DFT results

cadmium manganese selenide Cd4MnSe5 (R3m, rhombohedral) / MACE-MPA-0 (machine-learned potential) / ΔHf: -0.59 eV/atom
hafnium tungsten molybdenum nitride HfWMo2N4 (P2/m, monoclinic) / PET-OMat-S (machine-learned potential) / ΔHf: -0.67 eV/atom